Simulation summary

## orthorhombic chromium diphosphide [Cmc21, orthorhombic]
PBEsol, quasi-harmonic to first order results
PBEsol coefficient of linear thermal expansion (CLTE) at 300 K, averaged over the three axes: 6.8 ppm/K
average linear thermal expansion coefficient from 300 to 1000 K calculated with PBEsol: 8.0 ppm/K
mode-averaged Grüneisen parameter at 300 K calculated with the PBEsol functional: 1.34
PBEsol temperature derivative of pressure at constant volume at 300 K: 3.61 MPa/K